DFT results

We ran HSE06 on the (011) surface of TlCuHfS3 (space group Cmcm, no. 63) (Cu-terminated, with S beneath, from the bulk band edges) and found that its EA is 3.9 eV. When the (110) surface of K3O(NO2) (space group I4cm) (ending in K over K2O2, from the bulk band edges) is calculated with HSE06, the EA is 1.7 eV. When the (101) surface of RbZn4(BO3)3 (space group P2/c, no. 13) (terminated by 2 O, with Zn and B beneath, from the bulk band edges) is calculated with r²SCAN, the EA is 3.3 eV. When the (001) surface of Mg2Cd2TeSe3 (space group C2, no. 5) (terminated by a half-occupied layer of Se, with Mg beneath, from the bulk band edges) is calculated with HSE06, the EA is 4.3 eV. When the (001) surface of Ba3Bi2Se6 (space group C2/m, no. 12) (Se-terminated, with Ba beneath, from the bulk band edges) is calculated with HSE06, the EA is 4.0 eV. When the (11-20) surface of MgHfO3 (space group R3c) (ending in O over 2 O, from the bulk band edges) is calculated with HSE06, the EA is 1.4 eV. When the (110) surface of MgFeF4 (space group Cmmm, no. 65) (F-terminated, with Mg beneath, from the bulk band edges) is calculated with r²SCAN+U, the EA is 2.9 eV. We ran HSE06 on the (001) surface of SrFe(PO4)F2 (space group P21/c) (ending in O over O (out of SrPO), F, SrP (out of SrPO) and O2F, from the bulk band edges) and found that its EA is 4.8 eV.